Simulation summary

Compound; Symmetry; Case; Theory; Remark; Calculated energy band gap [eV]
InAl3PSb3; R3m; -; HSE06; -; 0.97
TaCo2Al; Fm-3m; uniaxial strain ε = -1.5% along [110]; r2SCAN; -; 0.00
Ru2NiCu; R-3m; -; HSE06; -; 0.00
RbSe; Immm; -; evGW@r2SCAN; doubtful: differences from other cells or methods may come from unequal k-meshes, smearings or other settings; 4.18
tetragonal strontium carbide; I4/mmm; -; HSE06; -; 2.98
Nb3W2Al; P4/mmm; -; WC; -; 0.00
Si3Ge2Sn; P3m1; -; PBEsol+SOC; -; 0.00
MgNb2Si2; P4/mbm; constrained to the MgMo2Si2 lattice; HSE06; -; 0.00